| compound | space group | system | theory | result | experiment |
|---|---|---|---|---|---|
| HfIrSn | P-62m | (11-21) surface | r²SCAN | E$_{surf}$ 1.38 J m-2 | - |
| chalcopyrite copper aluminum disulfide | - | - | strained cells' stresses (r2SCAN) | P-wave modulus (AMSET input) 140 GPa | - |
| hexagonal Al$_{7}$C$_{3}$N$_{3}$ | P6$_{3}$mc | - | r²SCAN | bulk modulus B 181 GPa | - |
| CsCl-type AgLi | Pm$\bar{3}$m | - | r²SCAN | lowest principal value of ρ$_{e}$-ph at 300 K from the r2SCAN functional 7.64 μΩ cm | - |
| orthorhombic NbSbO$_{4}$ | Pbcn | - | the Bethe-Salpeter equation (on r2SCAN's bands) | lowest singlet exciton binding energy from the Bethe–Salpeter equation 0.290 eV; exciton singlet–triplet splitting 31.1 meV; oscillator strength f of the lowest-energy bright exciton, maximized over light polarization 0.5 per nm³; total oscillator strength of the first bright excitonic transition 0.17 per nm³; energy difference ΔE between the first non-dark singlet state and the lowest singlet state 64 meV; splitting between the lowest singlet and the lowest bright exciton 64 meV | - |
| tetragonal AlNbHf$_{2}$ | P4/mmm | (1 0 2) facet | r²SCAN | vacuum work function 4.34 eV | - |
| rhombohedral SnLa$_{2}$Te | R$\bar{3}$m | (10$\bar{1}$7) facet | r²SCAN | vacuum work function 3.76 eV | - |
| tetragonal SnBa$_{3}$N | P4/mmm | - | HSE | maximum local magnetic moment 0.31 μB; magnetisation μ$_{0M}$ 0.02 T | - |
| bixbyite-type Zr$_{2}$ON$_{2}$ | Ibca | - | HSE | calculated band gap 2.73 eV | - |
| orthorhombic copper zinc silicon selenide | Pmn2$_{1}$ | - | Boltzmann equation in r2SCAN | wave-like tunneling fraction of the lattice thermal conductivity at 300 K from the Boltzmann transport equation with r2SCAN 3.00 %; ratio of maximum to minimum directional lattice thermal conductivity at 300 K from the Boltzmann transport equation with the r2SCAN functional 1.25; minimum over directions of the lattice thermal conductivity κ$_{l}$ at 300 K from r2SCAN Boltzmann transport 4.36 W/(m·K); ⟨Γ/ω⟩ (phonon BTE, r2SCAN, 300 K) 2.10 %; mean phonon thermal conductivity at 300 K calculated with the r2SCAN functional 4.93 W/(m·K) | - |
| trigonal ordered InSe$_{0.5}$S$_{0.5}$ | P3m1 | - | an independent-particle absorption spectrum (r2SCAN, shifted to HSE06's gap) | calculated energy of the absorption threshold above the fundamental gap 1.04 eV; birefringence (λ = 589 nm) 0.022; refractive index at 589 nm 3.52 | - |
| Sn2Sb2Se5 | P-3m1 | - | r²SCAN | E$_{form}$ -0.33 eV atom⁻¹ | Sn2Sb2Se5 (phase not stated): formation enthalpy -338.6 kJ/mol, or -0.3899 eV/atom (298 K, EMF) |